PET-MAD-S 1.6 (machine-learned potential) gives ordered Ga0.5Al0.5As0.5Sb0.5 (space group P3m1, #156) a lowest optical-branch frequency at the BZ center (negative for an imaginary mode) of 61.55 cm⁻¹.
optB88-vdW gives WTi2 (space group I4/mmm) a theoretical bandgap energy of 0.00 eV.
PBE predicts that Sc2GaN3 (space group I4/mmm, #139) has a theoretical bandgap energy of 0.43 eV.
PET-OMAD-S (machine-learned potential) gives a two-dimensional (2D) nanosheet of ordered SnS0.5Se0.5 (remark: without LO-TO splitting) an ω_max(Γ) of 265 cm⁻¹.
PBEsol gives RuCo (space group Pm-3m, #221) (remark: without LO-TO splitting) an ω_max(Γ) of 216 cm⁻¹.
PBE gives Co4B3 (space group C2/c, #15) a net spin moment of 0.18 μB per atom.
vdW-DF-C09 predicts that GaBP2 (space group P3m1) (+2% uniaxial strain along [0001]) has a total energy per atom referenced to zero strain of 5.484 meV/atom and a tension-positive uniaxial stress of 5.400 GPa.
HSE06 predicts that CaCdGeP2 (space group P63mc, #186) has a theoretical bandgap energy of 0.54 eV.
r2SCAN gives Th3P4-type zirconium(IV) nitride a lowest optical-branch frequency at the BZ center (negative for an imaginary mode) of 127.3 cm⁻¹.
PBEsol gives Fe3GaB (space group Pm-3m) (spins ferromagnetic) a ΔHf of -0.07 eV/atom.
r2SCAN+D3(BJ) gives Mg3CdZn4O8 (space group Pm) a me* of 0.25 m_0.
HSE06 gives PbSnCl4 (space group R-3m, #166) a theoretical bandgap energy of 3.21 eV.